According to DFT (r2SCAN), the (110) facet of rubidium hexafluorosilicate (Rb2SiF6) (space group Fm-3m, #225) (t_film = 12.2 Å) has a theoretical E_gap of 7.70 eV.

According to HSE06@PBE, the (100) facet of Mg3H2Cl4 (space group I4/mmm, #139) (t_film = 10.9 Å) has a theoretical E_gap of 5.38 eV.

At the SCAN level, the (11-20) facet of Zn2Cd3S3Se2 (space group R3m, #160) (t_film = 6.1 Å) shows a theoretical E_gap of 2.20 eV.

According to PBEsol+D3, hexagonal gallium(II) sulfide has a theoretical E_gap of 1.50 eV. Experimentally, it has a band gap of 2.5 eV.